Calculated properties

Q: What does DFT-r2SCAN give for a periodically ordered alloy containing 1 Sb_W per 16 W lattice sites in W (space group Im-3m, cubic) (neutral W15Sb cell of symmetry Pm-3m, in tension along [100], other stresses relaxed)?
A: The transverse strain (perpendicular to the load and to [010], at 15% tensile strain) is -4.8 % and the transverse strain (perpendicular to the load and to [010], at 17.5% tensile strain) is -5.7 %.

Task: estimate the DFT-r2SCAN result for a periodically ordered alloy containing 1 Mo_Ru per 16 Ru lattice sites in Ru (space group P63/mmc, hexagonal) (neutral Ru15Mo cell of symmetry P-6m2, in tension along [0001], other stresses relaxed).
Answer: transverse strain (along [2-1-10], at 11% tensile strain) -1.9 %, transverse strain (along [2-1-10], at 11.4% tensile strain) -2.0 %, transverse strain (along [2-1-10], at 11.8% tensile strain) -2.0 % and transverse strain (along [2-1-10], at 12.5% tensile strain) -2.2 %

Task: estimate the DFT-r2SCAN result for a periodically ordered alloy containing 1 Li_Mo per 16 Mo lattice sites in Mo (space group Im-3m, cubic) (neutral Mo15Li cell of symmetry Pm-3m, in tension along [100], other stresses relaxed).
Answer: transverse strain (perpendicular to the load and to [010], at 1% tensile strain) -0.3 %, transverse strain (perpendicular to the load and to [010], at 2.5% tensile strain) -0.6 %, transverse strain (perpendicular to the load and to [010], at 5% tensile strain) -1.3 %, transverse strain (perpendicular to the load and to [010], at 7.5% tensile strain) -1.9 %, transverse strain (perpendicular to the load and to [010], at 10% tensile strain) -2.6 % and transverse strain (perpendicular to the load and to [010], at 12.5% tensile strain) -3.3 %